First-principles data

r2SCAN predicts that Au₂AgNiBa₆ (space group R3) has an E_f of -0.32 eV atom⁻¹.
r²SCAN+rVV10 predicts that CdHoCsTe₃ (space group Cmcm) has an E_f of -1.29 eV atom⁻¹.